Calculated properties

Task: estimate the CCSD(T)//ωB97X-D3(BJ) result for NCO⁻ formation from GeCl₃(NCO) by gas-phase DEA with loss of neutral GeCl₃ (remark: not checked against measurements).
Answer: Eth (thermochemical, 0 K) 0.44 eV